First-principles data

| crystal | symmetry | functional | result |
|---|---|---|---|
| Ca2SnMg2Se5 | I4mm | r2SCAN | harmonic mean of the directional hole effective masses 0.105 m_0 |
| LaSbO4 | I4_1/a | MACE-MPA-0 (machine-learned potential) | volume per atom 14.7 Å³ per atom |
| HfZr2S4Se2 | Cm | r2SCAN+D3(BJ) | mean Hf-site bond distance (CN = 6) 2.599 Å |
| CoCu8 | I4/mmm | PBEsol | mass per unit volume 9.346 g/cm3; average distance from each atom to its closest neighbor 2.495 Å; a-axis lattice constant 7.524 Å; unit-cell edge length c 3.561 Å; mean Cu-site bond distance (CN = 12) 2.512 Å |